DFT results

Formula, Symmetry, Case, Theory, Formation energy [eV per atom]
AlWO4, C2/m, no spin, r²SCAN, -2.71
La2SbI2, P-3m1, -, rev-vdW-DF2, -1.43
Th2Os2I, P-6m2, -, GGA-PBE, -0.46
Sr2PdO3, Immm, -, r²SCAN+rVV10, -2.34
Ba2ThC6, C2/m, -, r²SCAN+rVV10, -0.12
HgInGaS4, I-4, -, r²SCAN, -0.64
ThRu2B2, Fddd, -, r²SCAN, -0.64
Ac4Sb3, I-43d, -, r²SCAN, -1.23
Cs4Mo3O10(OH)2, Fdd2, -, r²SCAN, -2.06
Ga2UO6, P-31m, -, r²SCAN+rVV10, -2.61
Ca5Pd2Sn, I4/mcm, -, r²SCAN, -0.67
Li2BaLaGe3, Cmcm, -, GGA-PBE, -0.59